First-principles data

1. InGaZnO4 quenched into the amorphous state at 3 K ps⁻¹, Zn atom (with a share of the trapped electrons; neighbours O at 2.06 and 2.08 Å; nearest metal Zn at 2.53 Å; 1.34 Å from the defect) at an O vacancy holding one H (charge -1; as H on metal; the missing O was bonded to 2 Ga and 2 Zn; nearest metals Zn at 1.3 Å, Zn at 1.6 Å, Ga at 2.3 Å, In at 2.8 Å and Ga at 3.2 Å): DFT (r2SCAN) (remark: a learned potential made the glass; it may ionize in a larger cell; metals trap two of the electrons, and in HSE06 such forms are almost never as stable as charge +1) gain ΔN_s in sphere-integrated s-state occupation, referenced to the same atom in the defect-free system 0.13